| crystal | space group | case | method | result |
|---|---|---|---|---|
| AlCu2Ni2 | I4/mmm, No. 139 | -1% biaxial strain in the (001) plane | EAM (force field) | mean atomic volume 12.7 Å³/atom |
| In4Te3N | Pm-3m, No. 221 | - | DFT-LDA | DOS within ~0.4 eV of E_F 0.424 states/eV per atom |